Calculated properties

[HSE06] MgZnSe2 (#115), Mg-site Zr, chemically ordered alloy: distance between Zr and its nearest neighbor Se in the +2 charge state = 2.54 Å, off-center displacement of Zr (charge state +2) = 0.01 Å